{"compound": "BiPtBaO6", "space_group": "P312", "system": "-0.5% axial strain in the [11-20] direction", "method": "MACE-MPA-0 (machine-learned potential)", "remark": "without LO-TO splitting", "highest Γ-point phonon frequency [cm^-1]": 566}
{"compound": "bromine(I) chloride", "space_group": "Cmcm", "method": "HSE06+D3", "remark": "without LO-TO splitting", "highest Γ-point phonon frequency [cm^-1]": 298}